First-principles data

elemental silicon, O-Au pair (O_i–Au_Si), charge -1, atom: Au with 4 Si at 2.36 to 2.39 Å and 1 O at 2.89 Å, part of the defect | r2SCAN ΔSCF (remark: such values missed their lab check, which had only other elements; the reference defect: the ground state's spin is unsure; one k-point can split like atoms by about 0.3 eV; the frozen core may make Au's shifts too large; less sure, as charge may have moved towards the hole) | Au 4f core-level binding energy shift relative to substitutional Au on the Si site in charge state -1 0.14 eV | final-state screening term in ΔE_B(Au 4f) relative to Au_Si(q = -1) 0.12 eV